ordered Pt5Sn0.5Ge0.5 (space group P-1) by r2SCAN meta-GGA → D_calc 18.93 g/cm^3, average distance from each atom to its closest neighbor 2.677 Å, unit-cell parameter a 4.795 Å, lattice parameter b 6.201 Å, cell length c 6.933 Å, average distance from the Sn site to its 8 nearest neighbors 2.784 Å
ordered In0.5Al0.5P0.25Sb0.75 (space group R3m) by PET-OMAD-S (machine-learned potential) → isotropic shear modulus μ (Hill approximation) 21.89 GPa, E_VRH 57.35 GPa, elastic constant C11 80.09 GPa, elastic constant C12 34.42 GPa, elastic constant C13 31.68 GPa, elastic constant C33 97.90 GPa
Pb4AsI5 (space group C2/m) by HSE06 hybrid DFT → average volume per atom 40.8 Å³/atom
cesium potassium copper arsenide (CsK2Cu3As2) (space group R-3m) by HSE06 hybrid DFT → average volume per atom 26.7 Å³/atom
ordered Si0.1Ge0.9 (space group Cm) by GGA-PBEsol → E_form 0.00 eV per atom
Hg2Pb2SSeTe2 (space group Cmm2) by PET-OMAD-S (machine-learned potential) → lowest Γ-point phonon frequency excluding acoustic modes (imaginary reported as negative) 13.89 1/cm
TiCuZnIn (space group F-43m) by HSE06 hybrid DFT → lowest Γ-point phonon frequency excluding acoustic modes (imaginary reported as negative) 133.4 1/cm
intermetallic Hf6NiPt (space group Pm-3) by PBEsol+DMFT → calculated band-gap energy 0.00 eV
intermetallic YCuInGa4 (space group P4/mmm) by GGA-PBEsol → incompressibility 78 GPa
calcium silver rhodium hydride (CaAgRhH6) (space group F-43m) by PBEsol+SOC (remark: doubtful: it includes the strain energy of another functional's geometry) → E_form -0.36 eV per atom
LaPtGaN (space group P4/nmm) by HSE06 hybrid DFT → E_form -1.10 eV per atom
intermetallic PtRh3Cu2Al6 (space group I4mm) by PET-OMAD-S (machine-learned potential) (remark: doubtful: the cell and its end members may not have kept one structure) → ΔH_mix relative to Rh2CuAl3 (P4/mmm) and Pt2CuAl3 (P4/mmm) 1.403 meV atom⁻¹